First-principles data

Q: What does RPBE-D3//r2SCAN+rVV10 give for (3-dimethylaminopropyl)dimethylindium adsorbed on hydroxylated wurtzite ZnO(0001), with 5.6 bridging OH per nm² (coverage 0.92 per nm², intact) (remark: not checked against measurements; partly dissociated, with a bond stretched by over 18%; the slab has an unscreened polarization field; a bond of the surface opens)?
A: The adsorption energy (negative if bound) is -2.00 eV.

Task: estimate the r2SCAN result for W at the In position in bixbyite indium oxide (charge +3, on the In site with 6 O at 2.13 to 2.23 Å, atom: O with 1 W at 1.88 Å and 3 In at 2.32 to 2.43 Å, 1.9 Å from the defect).
Answer: O Bader charge q (ground state) -1.18 e and change in O Bader charge relative to the perfect crystal 0.11 e

Q: What does r2SCAN give for C on Si's site next to Zn on Si's site in diamond cubic Si [Fd-3m] (net spin 1 μB at charge -1 and 0 μB at charge -2) (remark: such values missed their lab check)?
A: The photoluminescence linewidth at 0 K for recombination of a conduction-band electron with the defect in charge state -1 is 0.13 eV and the FWHM at 0 K of the luminescence from hole capture by a centre of charge -2 is 0.06 eV.

Q: What does B3LYP-D4/C-PCM give for the fifth intermediate in the aqueous cleavage of the Si-N bond of Si(NH2)2F-NHSiH3 (a cluster model of silicon nitride) by HF (4 further explicit waters, etchant at 1 mol/L, associative path; at this point: adduct)?
A: The Si–N(leaving group) distance is 2.043 Å, the Si–O distance to the incoming group is 1.644 Å and the angle of the new bond relative to the bond to the leaving group is 90 °.

Q: What does CCSD(T)//ωB97X-D3(BJ) give for the formation of the CHF2⁺/O⁻ ion pair in electron collisions with free CHF2O molecules (parent molecule: difluoromethoxy radical) (remark: not checked against measurements)?
A: The thermochemical threshold at 0 K is 11.47 eV.

Task: estimate the rev-vdW-DF2 result for MoCp(NO) adsorbed on Mo(321) (remark: some starts fell apart, so it may be short-lived).
Answer: maximum C-C bond length within the adsorbate 1.52 Å, d(C–H) in the adsorbate 1.14 Å, d(Mo–N) in the adsorbate 2.07 Å and d(N–O) in the adsorbate 1.42 Å

Task: estimate the r2SCAN with semicore states result for a Ga atom (bonded to 4 O at 1.81 to 1.89 Å) in In-Ga-Zn oxide (amorphous, 1:1:2 metal atomic ratio) (defect-free, quenched sample 4) (remark: such values missed their lab check; a learned potential made the glass).
Answer: C_Q(⁷¹Ga) 22.2 MHz

Q: What does RPBE on rescaled r2SCAN geometries (VASP) give for Cu substituting for Al at the (111) coherent twin boundary in Al (aluminum) [Fm-3m] (relative to its site in the bulk) (remark: not checked against measurements)?
A: The segregation energy in a hexagonally stacked layer 0.0 Å from the fault centre is 0.024 eV, the site energy at 2.3 Å from the fault center (cubic stacking) is 0.028 eV and the site energy at 4.6 Å from the fault center (cubic stacking) is -0.014 eV.

Q: What does PBE0-D3(BJ)//ωB97X-D3(BJ) give for gaseous InMe3(CO) (name: carbonyltrimethylindium) (remark: not checked against measurements)?
A: The vertical ionization potential is 8.64 eV, the adiabatic ionisation energy is 7.73 eV, the adiabatic EA is 0.58 eV and the anion vertical electron detachment energy (VEDE) is 1.44 eV.

Task: estimate the rev-vdW-DF2 result for SiH3SiH2SiH2(a) → SiH2SiH2(a) + SiH3(a) on the (110) face of CsCl-prototype RuSi terminated by both Ru and Si (remark: not checked against measurements; an adsorbate has partly split; a bond is so stretched that an adsorbate may be little more than its pieces).
Answer: reaction energy E_rxn, non-interacting separate adsorbates 0.06 eV

Task: estimate the r2SCAN on HSE06 geometries result for Si at the Al position in wurtzite aluminum nitride [P63mc] (charge 0, spin 1/2, about Cs symmetry, nucleus: Al with 4 N at 1.87 to 1.90 Å, 3.13 Å from the atom with the most spin, mean of 2 alike) (remark: this charge is never the stable one; the isotropic part lacks core polarization).
Answer: ²⁷Al Fermi contact coupling A_iso 27.9 MHz and ²⁷Al anisotropic hyperfine constant b (A∥ = a + 2b) 1.55 MHz

Task: estimate the r2SCAN+rVV10 result for the Ru/o-Hf0.5Zr0.5O2/Ru stack in short circuit ((111)-oriented Pca2_1 film, (0001)-oriented metal) (6 cation planes thick, ordered alloy, at +2% biaxial strain, hcp Ru strained to fit the film, abrupt single-domain model, polarization counted from cubic fluorite) (remark: not checked against measurements).
Answer: minimum in-plane principal strain applied to the electrode to match the film (positive for tension) 1.9 % and upper principal value of the electrode's lattice-mismatch strain when fitted to the film (positive if stretched) 4.6 %

Task: estimate the rev-vdW-DF2 on r2SCAN+rVV10 geometries result for the reaction C=C + HF → C(F)-CH of one molecule with one C=C bond in amorphous C96H54 (a-C:H, [H] = 36 at.%) (at one 1.34 Å bond picked for a low transition state, with the attacked C bonded to 3 C, and the double bond's other C to 1 H and 2 C at angles of 116° and 128° to the bond) (remark: barely checked against measurements; the glass is a bond-switching model; probably about 0.2 eV too low, to judge by coupled cluster on molecules).
Answer: barrier height ΔE‡ relative to the infinitely separated molecule and glass 0.55 eV and ΔE‡ relative to the molecule's lowest minimum beside the bond 0.87 eV

Task: estimate the scalar-relativistic r2SCAN result for a single gas-phase pair of neutral Co and As atoms (lowest electronic state found, spin-unrestricted).
Answer: expectation value of the S² operator with the atoms 2 Å apart 6.06

Q: What does r2SCAN give for one H sitting in an O vacancy of amorphous In-Ga oxide having In:Ga = 1:2 (charge 0, with H bonded to In at 1.93 Å, In at 2.03 Å, and 2.77 Å from the nearest O) (remark: a learned potential made the glass)?
A: The Bader net charge on hydrogen is -0.44 e.

Q: What does PBE0-D3(BJ)//ωB97X-D3(BJ) give for the gas-phase dissociative electron attachment e⁻ + RuCpEt(CO) → RuCpEt⁻ + CO (remark: not checked against measurements)?
A: The thermochemical threshold at 0 K is 1.98 eV.